Computed values

Task: estimate the HISS result for a •Si≡O_3 centre near the Si(001)/SiO2 interface (model 3) (3.6 Å into the amorphous SiO2 from interface 2, total charge 0, reaction: Si-H + NH3 → Si-NH2 + H2) (remark: one path at one site in one model; an end point may not be fully relaxed; the reactants have a lower arrangement; the products have a lower arrangement; not checked against measurements).
Answer: reaction energy -0.25 eV

Q: What does r²SCAN give for a dangling bond on an As atom back-bonded to two Ga atoms close to the As-terminated GaAs(001)/Al2O3 interface (0.7 Å into the GaAs from interface 1, the upper As-terminated (001) face of GaAs against Al2O3, total charge 0, reaction: among the atoms of As• + NH3, a step that breaks As-As, Al-N and N-H and forms As-N, As-H and Al-N) (remark: one path at one site in one model; not checked against measurements)?
A: The reaction energy is 0.75 eV.

Task: estimate the HISS result for a Si DB (back bonds: 2 Ge, 1 O) near the HfO2/SiO2/Si0.75Ge0.25(001) interface (Si0.75Ge0.25 pseudomorphic to Si) (0.4 Å into the Si0.75Ge0.25 from interface 4, the lower (001) face of Si0.75Ge0.25 against SiO2, total charge 0, reaction: Si• + HF → Si-F + H) (remark: one path at one site in one model; the molecule starts bonded to another atom; the released atom ends up bonded, not free; an end point may not be fully relaxed; the path dips below its start; not checked against measurements).
Answer: reaction energy -1.25 eV

Q: What does RPBE give for a dangling bond of Ge3≡Ge• type near the Ge(001)/Al2O3 interface (0.6 Å into the Ge from interface 2, the lower (001) face of Ge against Al2O3, total charge 0, reaction: among the atoms of Ge• + HCl, a step that breaks O-Al, Al-Cl, O-H and Al-Cl and forms Ge-Cl, Ge-H and Al-O) (remark: one path at one site in one model; not checked against measurements)?
A: The reaction energy is 1.96 eV.

Q: What does r²SCAN give for a Ga dangling bond (backed by two Sb and one O) near the interface of Al2O3 on Ga-terminated GaSb(001) (0.2 Å into the GaSb from interface 1, the upper cation-terminated (001) face of GaSb against Al2O3, total charge 0, reaction: Ga• + HF → Ga-F + H) (remark: one path at one site in one model; the released atom ends up bonded, not free; an end point may not be fully relaxed; the path dips below its start; the path dips below its end; the reactants have a lower arrangement; the products have a lower arrangement; not checked against measurements)?
A: The reaction energy is -0.26 eV.

Q: What does RPBE give for silicon dangling bond with two Si neighbors and one O neighbor, near the interface between Si(001) and HfSiO4 (0.6 Å into the Si from interface 2, the lower (001) face of Si against HfSiO4, total charge 0, reaction: Si-H + HF → Si-F + H2) (remark: one path at one site in one model; an end point may not be fully relaxed; not checked against measurements)?
A: The reaction energy is -0.66 eV.

Task: estimate the RPBE result for AsGaIn≡As• near Al2O3 on As-terminated In0.5Ga0.5As(001) (1.4 Å into the In0.5Ga0.5As from interface 2, the lower As-terminated (001) face of In0.5Ga0.5As against Al2O3, total charge 0, reaction: As-H + H2O → As-OH + H2) (remark: one path at one site in one model; an end point may not be fully relaxed; may include a change elsewhere in the stack; the path dips below its start; not checked against measurements).
Answer: reaction energy 0.91 eV

Q: What does RPBE give for near-interface oxygen vacancy in a-SiO2/a-InGaZnO4, structural model 2 (1.8 Å into the amorphous SiO2 from interface 1, total charge 0, reaction: among the atoms of Si-Si + NH3, a step that breaks Si-H and N-H and forms Si-H and N-H) (remark: one path at one site in one model; only one step of a longer route, starting from an intermediate; not checked against measurements)?
A: The reaction energy is 0.00 eV.

Q: What does HSE06 give for an O vacancy near the interface of SiO2 on both polar faces of 4H-SiC (3.5 Å into the amorphous SiO2 from interface 1, the Si face, (0001), of 4H-SiC against SiO2, total charge 0, reaction: Si-Si + NH3 → Si-NH2 + H-Si) (remark: one path at one site in one model; the bonds that change differ from those named; not checked against measurements)?
A: The reaction energy is -0.37 eV.

Task: estimate the LC-ωPBE result for a near-interface Ga dangling bond backed by three N, SiO2 on the polar faces of Al0.25Ga0.75N (0.6 Å into the Al0.25Ga0.75N from interface 1, the metal face, (0001), of Al0.25Ga0.75N against SiO2, total charge 0, reaction: among the atoms of Ga• + HF, a step that breaks F-H and forms Al-F and O-H) (remark: one path at one site in one model; an end point may not be fully relaxed; the start is hardly a minimum; the path dips below its end; not checked against measurements).
Answer: reaction energy -1.15 eV

Q: What does r2SCAN+rVV10 give for near-interfacial oxygen vacancy in the SiO2/GaN(1-100) system (0.7 Å into the amorphous SiO2 from interface 1, total charge 0, reaction: the O vacancy + H2 → 2 H on its cations) (remark: one path at one site in one model; an end point may not be fully relaxed; the path dips below its end; the end differs between HSE06 and r2SCAN; not checked against measurements)?
A: The reaction energy is 0.99 eV.

Task: estimate the r²SCAN result for a regular Ga-O bond near the interface of Al2O3 on GaN(0001) (0.1 Å into the amorphous Al2O3 from interface 1, the Ga face, (0001), of GaN against Al2O3, total charge 0, reaction: among the atoms of Ga-O + HF, a step that breaks Ga-O, Al-F, O-H and Al-F and forms Ga-F, O-H, O-Al and O-Al) (remark: one path at one site in one model; not checked against measurements).
Answer: reaction energy 1.32 eV